At the transition-state theory on r²SCAN+rVV10 level, methanethiol adsorbed on methylated a-SiO2 (SiOCH model) with 2.8 Si-CH3 and 1.4 OH per nm² (in-plane cell area 1.45 nm²) (remark: not checked against measurements; one patch of a glass that a learned potential made; the slab may have a lower form) shows an E_a(molecular desorption, 250 °C) in the Arrhenius rate law of 0.43 eV, a log10 of the prefactor of molecular desorption in s⁻¹ at 250 °C of 15.5, a 150 °C rate constant for desorption as the intact molecule, as log10(k/s⁻¹) of 10.3, a 250 °C rate constant for desorption as the intact molecule, as log10(k/s⁻¹) of 11.4, a 350 °C rate constant for desorption as the intact molecule, as log10(k/s⁻¹) of 12.0 and a 450 °C rate constant for desorption as the intact molecule, as log10(k/s⁻¹) of 12.5. At the PBEsol on r²SCAN+rVV10 geometries level, an unsupported (011) nanosheet comprising 8 cationic layers of orthorhombic Pca21-Hf0.5Zr0.5O2 (2 F in place of one O at a substitution density of 1 per 37 Å² on each surface, polar axis [001], Hf and Zr occupying alternate planes, face polarity assigned from the original cut) (remark: not checked against measurements; the film left that phase as it relaxed, and what it became depends on the search) shows a surface excess energy per unit area, averaged over the top and bottom surfaces and referenced to the crystal and free HF and H2O at 0 K of 0.432 J/m², an E_rel w.r.t. bulk monoclinic P21/c, HF(g) and H2O(g) at 0 K of 181.7 meV per cation and an E_vac(P+ face) − E_vac(P− face) of -0.03 eV. At the HSE06 (partly with r²SCAN force constants) + T-matrix and Boltzmann transport level, a Mn dopant on a Ga site (MnGa) in GaN (gallium nitride) (neutral defect with 4 unpaired electrons, concentration 1 × 10²⁰ cm⁻³, T = 300 K, RTA) (remark: the same calculation in r2SCAN missed its lab check; leaves out scattering by the defect's spin or reorientation; from a small supercell, whose images affect the defect strongly) shows a frequency at which the cumulative κ_L reaches 50% of its total of 3.0 THz and a cutoff phonon mean free path for 50% accumulation of κ_lat of 120 nm. At the HSE06 on r²SCAN geometries level, an O atom (bonded to 1 In and 2 Ga at 1.84 to 2.18 Å) in a-InGaO (In:Ga = 3:1) (sample 3, generated by quenching, no defect introduced) (remark: such values missed their lab check; a learned potential made the glass) shows a ¹⁷O NMR quadrupolar coupling parameter C_Q of 4.00 MHz.